## Mn3Ga2Al in Cmmm, (131) surface
the study of adsorption in BEEF-vdW (on RPBE's structures) results
Bayesian error estimate σ for the adsorption energy of hydrogen (BEEF-vdW): 0.06 eV
Bayesian error estimate σ for the adsorption energy of sulfur (BEEF-vdW): 0.15 eV
spread of the difference between the H* and S* binding energies across the BEEF-vdW ensemble: 0.14 eV